First-principles data

Within PBE, Mn2Nb4Si3Ge2 [Ibam] is found to have a formation energy from the elements of -0.5 eV/atom.
Within PBE, InAlAsSb [R3m] is found to have a formation energy from the elements of -0.2 eV/atom.
CsInHf2O6 [P4/mmm] was studied in PBEsol (remark: doubtful: it includes the strain energy of another functional's geometry), where its formation energy from the elements equals -2.4 eV/atom.
Within r2SCAN, Ni4GeSi3 [Pm] (remark: doubtful: it includes the strain energy of another functional's geometry) is found to have a formation energy from the elements of -0.4 eV/atom.
Si5CGe4 [Imm2] was studied in PBE (remark: doubtful: it includes the strain energy of another functional's geometry), where its formation energy from the elements equals 0.2 eV/atom.
Re2AlB2 [Cmmm] was studied in PBEsol, where its formation energy from the elements equals -0.2 eV/atom.
Within r²SCAN+rVV10, Y2GeSiO7 [Cm] is found to have a formation energy from the elements of -3.2 eV/atom.
Y2ScBiO6 [R3] was studied in PBEsol, where its formation energy from the elements equals -3.0 eV/atom.
Ti3C2Si [P6_3/mmc] was studied in PBEsol, where its formation energy from the elements equals -0.9 eV/atom.
Within r2SCAN, Zn2SeTe [P-4m2] is found to have a formation energy from the elements of -0.7 eV/atom.
YLuTa2O8 [C2] was studied in PBE, where its formation energy from the elements equals -3.3 eV/atom.
Ti3AlSi [Pm-3m] was studied in PBE, where its formation energy from the elements equals 0.1 eV/atom.
Within MACE-MPA-0 (machine-learned potential), LaScB2Te6 [R-3] (remark: doubtful: it relaxed to a cell whose proportions differ from the given one's by over 8%) is found to have a formation energy from the elements of -0.4 eV/atom.
Within r2SCAN, Pt2SeTe3 [P-1] (remark: doubtful: it includes the strain energy of another functional's geometry) is found to have a formation energy from the elements of -0.4 eV/atom.
ScNbP2Cl2 [P-6m2] was studied in PBE+D3(BJ), where its formation energy from the elements equals -0.5 eV/atom.
CuMnV2S7 [C2] was studied in PET-OMat-S (machine-learned potential), where its formation energy from the elements equals -0.5 eV/atom.